r2SCAN+rVV10 run on OH/H-terminated Si0.5Ge0.5(100) (OH on Si and H on Ge of each dimer, alternating sides along the row), surface O atom (bonded to Si, and to Hf of the adsorbate; level with the adsorbate-free surface's top heavy atom) beside reacted Hf(NMe2)4 (turned into C8H25HfN4 (with H from the slab, on O)), surface concentration Γ = 0.82 nm⁻² (remark: one random arrangement of the alloy; other products may be lower) finished: O–Si bond length = 1.62 Å, bond length between surface O and adsorbate Hf = 1.98 Å
r2SCAN+rVV10 run on α-cristobalite SiO2(101) surface with 4.9 single silanol groups per nm², surface O atom (bonded to Si, and to Ge of the adsorbate; 0.3 Å below the adsorbate-free surface's top heavy atom) beside the adsorbed product of the step O-GeH3* + O3 → O-GeH2(OOOH)* (earlier: Ge2H6 binds at O-H and loses GeH3 as GeH4; GeH3 = germyl), surface concentration Γ = 0.61 nm⁻² (remark: the product may have lower forms) finished: O–Si bond length = 1.61 Å, bond length between surface O and adsorbate Ge = 1.77 Å